Computed values

compound	symmetry	case	method	remark	result
Br1 I1 S2 Sc2	-	free-standing 2D crystal	HISS	doubtful	ionization energy 7.3 eV
Al1 O3 V1(110) slab	P2_1/m	10.4 Å thick	HSE	not the ground state	max. atomic spin moment m_s 1.664 μB
Al4 C5 Zr2	C2/m	scandium at the zirconium position, site fraction 1/6	DFT-LDA	doubtful: it includes the strain energy of another functional's geometry	substitution energy 0.7 eV
Ga1 La2 Pt1(100) slab	P2_1/m	11.4 Å thick	r²SCAN+SOC	-	DOS near E_F (about ±0.2 eV) 0.856 states/eV per atom
Mg3Sc4Hf	P4/mmm	(110) surface, 6.8 Å film	r²SCAN+SOC	-	DOS near E_F (about ±0.2 eV) 1.304 states/eV per atom
SiGeS4	I41/a	-	MACE-MPA-0+D3(BJ) (machine-learned potential)	-	volume 21 Å³ per atom
Ta4AlSi	I422	W substituting for Ta, 1 in 16	GGA-PBEsol	-	DOS near E_F (about ±0.4 eV) 0.627 states/eV per atom
BaTeS3	Pnma	(001) surface, 22.0 Å film	WC	doubtful: it includes the strain energy of another functional's geometry	surface formation energy 0.3 J/m²